Computed values

compound	symmetry	system	functional	machine-learning force field (MLFF) adsorption energy ΔE_ads of O at a geometry relaxed only with the MLFF [eV]	MLIP adsorption energy of OH at the MLIP-relaxed geometry, without DFT relaxation [eV]	machine-learning force field (MLFF) ΔE_ads(O) − ΔE_ads(OH) after MLFF relaxation with no DFT refinement [eV]
sodium arsenide NaAs	P2₁/c	(100) facet	learned potential, on a structure that it relaxed and DFT didn't	0.12	0.42	-0.30